formula  space group  method  remark  result
MnPd$_3$Ni$_{12}$  P4/mmm  r²SCAN+rVV10  -  D(E) averaged from about 0.4 eV below to about 0.4 eV above E$_F$ 0.994 states/eV per atom; spin polarization near E$_F$ -69.24 %; maximum atom-resolved spin moment 3.633 μ_B
PuCd$_3$  Pm-3m  LDA  not the ground state  D(E) averaged from about 0.4 eV below to about 0.4 eV above E$_F$ 2.734 states/eV per atom; G$_H$ 13.82 GPa; Hill-averaged Young's modulus 38.65 GPa; highest Γ-point phonon frequency of the simulation cell 118.4 1/cm; maximum atom-resolved spin moment 5.223 μ_B; Poisson's ratio ν$_H$ in the Hill approximation 0.399